Compound & Space group & Method & Shear elastic modulus [GPa] & E-modulus [GPa] \\
\hline
Ca8Ti7TcO24 & P-1 & DFT (r2SCAN) & 110 & 277 \\
MgCd2ZnTe4 & I-4 & r²SCAN+rVV10 & 16 & 42 \\